DFT results

formula	symmetry	theory	result
WMo	Fd3̄m	r²SCAN	ρ_calc 14.72 g/cm3; E_hull (compound itself excluded from the hull) 7 meV per atom; atomisation energy per atom 6.80 eV/atom; D(EF) 0.51 per eV per atom
Cu₂PSe₃	C2/m	r²SCAN	ρ_calc 5.24 g/cm3; E_hull (compound itself excluded from the hull) 52 meV per atom; atomisation energy per atom 3.27 eV/atom
CrTi₅Nb₁₈O₃₆	P3	r2SCAN+U	ρ_calc 5.37 g/cm3; E_hull (compound itself excluded from the hull) 10 meV per atom
Ca₃Fe₂Re₂O₁₂	P1	r²SCAN	ρ_calc 5.95 g/cm3; E_hull (compound itself excluded from the hull) 26 meV per atom; atomisation energy per atom 5.69 eV/atom; D(EF) 0.19 per eV per atom